First-principles data

Al2Ti3O2N4 (R-3m), (0001) surface, slab: large by RPBE => adsorption energy of H by RPBE 0.43 eV
RhBiSb (P2_1/c), (100) slab by RPBE => adsorption energy of H by RPBE -0.03 eV
La2NiCu2 (Cmcm), (010) slab by RPBE => adsorption energy of H by RPBE -0.60 eV, adsorption energy of NH2 by RPBE -0.81 eV, adsorption energy of H less that of NH2 by RPBE 0.21 eV
Pt4Cu2ZnAl (P4/mmm), (112) slab by RPBE => adsorption energy of H by RPBE -0.47 eV, adsorption energy of H less that of OH by RPBE -0.42 eV
Mg3Rh2Cu2CdSb4 (P-4m2) by RPBE => adsorption energy of H by RPBE -0.21 eV
NbGaSi (Fdd2), (110) surface by RPBE => adsorption energy of H by RPBE -0.20 eV
Ta7N9 (P321), (0001) slab, slab: large by RPBE => adsorption energy of H by RPBE -1.46 eV
Pt3Al (Pm-3m), (111) surface by RPBE => adsorption energy of H by RPBE -0.51 eV, adsorption energy of OH by RPBE 0.12 eV, adsorption energy of H less that of OH by RPBE -0.63 eV
Ba4P2S (I-42d), (100) slab by RPBE (remark: relaxed again to a volume 8% larger than its try's) => adsorption energy of H by RPBE 0.42 eV
Rh5In4Al (P2/m), (001) slab by RPBE => adsorption energy of H by RPBE -0.21 eV
Fe3Ni18Al2B6 (R-3m), (0001) slab by RPBE => adsorption energy of H by RPBE -0.42 eV, adsorption energy of OH by RPBE -0.16 eV, adsorption energy of H less that of OH by RPBE -0.26 eV
RuIrP2 (P2_1/m), (011) slab by RPBE => adsorption energy of H by RPBE -0.10 eV
ScTi4N6 (Cmcm), (130) slab by RPBE => adsorption energy of H by RPBE -0.61 eV, adsorption energy of OH by RPBE -0.46 eV, adsorption energy of H less that of OH by RPBE -0.15 eV
Pt3AsTe5 (P31m), (0001) surface by RPBE => adsorption energy of H by RPBE 0.02 eV
ScTi3C3N (R3m), (01-18) surface by RPBE => adsorption energy of H by RPBE -0.94 eV
Ni4ZnB4 (Immm), (112) slab by RPBE => adsorption energy of H by RPBE -0.43 eV, adsorption energy of S by RPBE -1.36 eV, adsorption energy of H less that of S by RPBE 0.93 eV
Zr4Pt13Au3 (C2/m), (001) slab by RPBE => adsorption energy of H by RPBE -0.15 eV, adsorption energy of OH by RPBE 0.97 eV, adsorption energy of H less that of OH by RPBE -1.12 eV
Bi4GeSe7 (P-3m1), (0001) slab by RPBE => adsorption energy of H by RPBE 0.83 eV
RuSbAs (Pmn2_1), (110) slab by RPBE => adsorption energy of H by RPBE -0.12 eV
Mn3NiGe3 (Pnma), (101) slab, slab: large by RPBE => adsorption energy of H by RPBE -0.55 eV, adsorption energy of S by RPBE -1.64 eV, adsorption energy of H less that of S by RPBE 1.10 eV
Pd8GeS (P-4) by RPBE => adsorption energy of H by RPBE -0.30 eV
FeGa5 (I4/mcm), (110) slab, slab: large by RPBE => adsorption energy of H by RPBE -0.14 eV, adsorption energy of CO by RPBE -1.68 eV, adsorption energy of H less that of CO by RPBE 1.54 eV
Pd2Te3 (R-3m), (0001) slab by RPBE => adsorption energy of H by RPBE 0.56 eV
YbPtZnGa (Pnma), (001) slab by RPBE => adsorption energy of H by RPBE -0.12 eV
Ni2Mn2Th5N9 (Immm), (001) surface by RPBE => adsorption energy of H by RPBE 0.02 eV
Ta2NbBi (P4/nmm), (001) surface by RPBE => adsorption energy of H by RPBE 0.57 eV
Ti3Ta22Hg5 (P4), (001) surface by RPBE => adsorption energy of H by RPBE -0.01 eV, adsorption energy of OH by RPBE 0.29 eV, adsorption energy of H less that of OH by RPBE -0.30 eV
Y13HfGe7Se7 (R3), (3-1-24) slab by RPBE => adsorption energy of H by RPBE 0.01 eV
MgTiPt2 (Pmmn) by RPBE => adsorption energy of H by RPBE -0.20 eV
skutterudite FeAs3, (100) slab, slab: large by RPBE => adsorption energy of H by RPBE 0.11 eV, adsorption energy of Cl by RPBE -0.21 eV, adsorption energy of H less that of Cl by RPBE 0.32 eV
Ca2PdAu (Fm-3m), (110) surface, slab: large by RPBE (remark: relaxed again to a volume 8% larger than its try's) => adsorption energy of H by RPBE -0.24 eV, adsorption energy of CO by RPBE -0.70 eV, adsorption energy of H less that of CO by RPBE 0.46 eV
RhZnSb (Fm-3m), (110) slab by RPBE => adsorption energy of H by RPBE -0.22 eV